According to r2SCAN, a 2D form of Ge2S5Sc2 (space group P-3m1) (2 layers) has an IP of 6.13 eV.

According to HSE06@PBE, C2K2Pt (11-20) (space group P-3m1) (5.2 Å film) has an IP of 2.03 eV.